With optB88-vdW, we obtain for a titanium atom occupying a calcium lattice site in Ca3Bi2Sb (P6_3/mcm, hexagonal) (Ti doping level: 16.7%) (remark: doubtful) a total spin magnetic moment of the cell of 0.500 μB and a largest local spin magnetic moment μ_spin of 0.433 μB.
Calculations on a neutral platinum vacancy in PtZn3 (Pm-3m, cubic) (Zn-rich limit, 32-atom supercell) with HSE06 hybrid DFT (remark: doubtful: it includes the strain energy of another functional's geometry) yield a defect formation energy of 0.08 eV.
Calculations on a 2D form of AcFBrI (R3m, rhombohedral) (number of layers: 1) with r2SCAN+D3(BJ) yield a reciprocal of the direction-averaged inverse hole effective mass of 0.727 m₀.
Calculations on NiC2O4 (P21/c) with DFT (PBEsol) (remark: not the ground state) yield a largest local spin magnetic moment μ_spin of 1.605 μB.